We ran HISS on an N vacancy with added F near the interface of Si3N4 on the polar faces of Al0.25Ga0.75N (1.4 Å into the Al0.25Ga0.75N from interface 1, the metal face, (0001), of Al0.25Ga0.75N against Si3N4) (remark: one site in one model; a metastable level in HSE06; the same calculation in HSE06 missed its lab check) and found that its defect transition level (+2/+1) above EV of Al₀.₂₅Ga₀.₇₅N is 3.65 eV and its defect transition level (+1/0) above EV of Al₀.₂₅Ga₀.₇₅N is 2.95 eV.
We ran TASK on V_Ga near the interface of SiO₂ on polar Al₀.₂₅Ga₀.₇₅N surfaces (d = 3.2 Å from interface 1 on the Al₀.₂₅Ga₀.₇₅N side, metal-polar Al₀.₂₅Ga₀.₇₅N (0001) contacting SiO₂, 4×N coordination) (remark: one site in one model; a broken-symmetry spin state; the same calculation in HSE06 missed its lab check) and found that its defect transition level (+1/0) above EV of Al₀.₂₅Ga₀.₇₅N is 0.31 eV.